Simulation summary

Compound; Space group; System; Functional; Remark; Result
W2SSe3; -; sheet, +1% biaxial strain in its plane; GFN1-xTB (tight binding); -; "E(ε) − E(0) 2.640 meV/atom; average in-plane stress σ_2D (+ tensile, − compressive) 1.345 N/m"
8H-ZnS; P63mc; +2% uniaxial strain along [0001]; PBE; -; "E(ε) − E(0) 2.727 meV/atom; tension-positive uniaxial stress 2.287 GPa"
monoclinic Cd5ZnSSe5; Pm; +2.4% uniaxial strain parallel to [010]; SevenNet-l3i5 (machine-learned potential); -; "E(ε) − E(0) 2.109 meV/atom; tension-positive uniaxial stress 0.987 GPa"
wurtzite AlAs; P63mc; biaxially strained by -2% in the (10-10) plane; AM05; -; "E(ε) − E(0) 8.380 meV/atom; mean in-plane stress σ_∥ (positive = tensile) -2.961 GPa"
monoclinic ordered LiTa0.5Nb0.5O3; C2; -2.25% biaxial strain in (001), no Poisson relaxation; r²SCAN; -; "E(ε) − E(0) 11.72 meV/atom; mean in-plane stress σ_∥ (positive = tensile) -7.255 GPa"
trigonal gallium indium nitride (Ga2InN3); P-3m1; +1% uniaxial strain parallel to [11-20]; PBE; -; "E(ε) − E(0) 0.800 meV/atom; tension-positive uniaxial stress 2.456 GPa"
tetragonal gallium aluminum arsenide (GaAl2As3); I-4m2; biaxially strained by -1% in the (001) plane; MACE-MPA-0 (machine-learned potential); -; "E(ε) − E(0) 1.376 meV/atom; mean in-plane stress σ_∥ (positive = tensile) -0.942 GPa"
trigonal ordered W0.5Mo0.5S1.5Te0.5; P3m1; biaxially strained by +1.5% in the (0001) plane; PBE+D3(BJ); -; "E(ε) − E(0) 6.218 meV/atom; mean in-plane stress σ_∥ (positive = tensile) 3.458 GPa"
trigonal ordered ZnS0.5Se0.5; P3m1; biaxially strained by -1.2% in the (0001) plane; Stillinger-Weber (force field); -; "E(ε) − E(0) 2.647 meV/atom; mean in-plane stress σ_∥ (positive = tensile) -1.697 GPa"
molybdenum sulfide (MoS2); -; sheet, strained +2% along both in-plane axes; MACE-MPA-0+D3(BJ) (machine-learned potential); -; "E(ε) − E(0) 14.24 meV/atom; average in-plane stress σ_2D (+ tensile, − compressive) 3.696 N/m"
GeSi3; Cm; -2% uniaxial strain along [001]; Tersoff (force field); -; "E(ε) − E(0) 2.458 meV/atom; tension-positive uniaxial stress -1.730 GPa"
tetragonal zirconium niobium oxide (ZrNbO4); P-4m2; biaxially strained by +1.5% in the (001) plane; PBEsol; -; "E(ε) − E(0) 8.407 meV/atom; mean in-plane stress σ_∥ (positive = tensile) 8.586 GPa"
triclinic SiO2; P1; biaxially strained by +1% in the (001) plane; PET-MAD-S 1.6 (machine-learned potential); -; "E(ε) − E(0) 1.064 meV/atom; mean in-plane stress σ_∥ (positive = tensile) 1.017 GPa"
8H-SiC; -; biaxially strained by +1.6% in the (10-10) plane; PET-OMAD-S (machine-learned potential); -; "E(ε) − E(0) 8.247 meV/atom; mean in-plane stress σ_∥ (positive = tensile) 7.835 GPa"
tetragonal AlAsS2Se2; P-4; -2% uniaxial strain parallel to [110]; PBE+D3(BJ); -; "E(ε) − E(0) 0.269 meV/atom; tension-positive uniaxial stress -0.153 GPa"
monoclinic ordered Ga0.25Al0.75P0.25As0.75; Cm; +0.8% uniaxial strain parallel to [010]; GFN1-xTB (tight binding); -; "E(ε) − E(0) 0.358 meV/atom; tension-positive uniaxial stress 0.651 GPa"
trigonal Se; P3221; +0.8% biaxial strain in the (10-10) plane; PET-OMat-S+D3(BJ) (machine-learned potential); -; "E(ε) − E(0) 0.583 meV/atom; mean in-plane stress σ_∥ (positive = tensile) 0.419 GPa"
orthorhombic cobalt nickel silicide (CoNi2Si6); Immm; +1.5% biaxial strain in (001), no Poisson relaxation; PBEsol; doubtful; E(ε) − E(0) 6.624 meV/atom
monoclinic intermetallic AgPt3Au2; C2; biaxially strained by +0.8% in the (001) plane; EAM (force field); -; "E(ε) − E(0) 1.570 meV/atom; mean in-plane stress σ_∥ (positive = tensile) 1.967 GPa"
L21 NbFe2Al; -; biaxially strained by +1.5% in the (001) plane; PBEsol; -; "E(ε) − E(0) 7.399 meV/atom; mean in-plane stress σ_∥ (positive = tensile) 6.572 GPa"
Sn2SSe3; C2/m; +2% biaxial strain in the (100) plane; PBE+D3(BJ); -; "E(ε) − E(0) 6.869 meV/atom; mean in-plane stress σ_∥ (positive = tensile) 2.132 GPa"
monoclinic ordered Ga0.75Al0.25As; Pm; +4.5% shear, axes [001] and [100]; GFN1-xTB (tight binding); -; "E(ε) − E(0) 3.379 meV/atom; shear stress 1.050 GPa"
tetragonal niobium phosphide (NbP); I41md; biaxially strained by +1.5% in the (001) plane; PBEsol; -; "E(ε) − E(0) 7.823 meV/atom; mean in-plane stress σ_∥ (positive = tensile) 5.610 GPa"
hexagonal tantalum tungsten oxide (TaWO4); P-6m2; +1.5% biaxial strain in (0001), no Poisson relaxation; rVV10; doubtful; E(ε) − E(0) 9.892 meV/atom